monoclinic CsRbSc6Hf4N12 (P2/m) was studied in DFT-r2SCAN, where its density equals 7.24 g/cm³ and its cohesive energy equals 6.36 eV/atom. Within DFT-PBEsol, orthorhombic LiGeB6 (Cmce) is found to have a density of 3.34 g/cm³ and an energy above competing phases of -21 meV/atom. triclinic Ag15Al16Se24S8Br (P1) was studied in r²SCANh, where its density equals 4.66 g/cm³ and its energy above competing phases equals 35 meV/atom. Within r²SCAN+rVV10, orthorhombic Be18Zr19Te18 (Pmm2) is found to have a density of 5.96 g/cm³, an energy above competing phases of 55 meV/atom, a cohesive energy of 4.88 eV/atom and a states at Fermi level of 0.28 per eV per atom. Within r²SCAN+rVV10, cubic BaPb3S4 (Pm-3m) is found to have a density of 6.62 g/cm³, an energy above competing phases of 18 meV/atom and a cohesive energy of 4.08 eV/atom. Within DFT-r2SCAN, tetragonal Na2LiCuAl4Si2 (I4/mmm) is found to have a density of 2.63 g/cm³, a cohesive energy of 3.26 eV/atom and a states at Fermi level of 0.183 per eV per atom. Within r²SCAN+U, Y5W6O26 (P-1) is found to have a density of 6.13 g/cm³. Within DFT-r2SCAN, trigonal Zr2CoAs2 (P-3m1) is found to have a density of 7.43 g/cm³, a cohesive energy of 5.41 eV/atom and a states at Fermi level of 0.081 per eV per atom.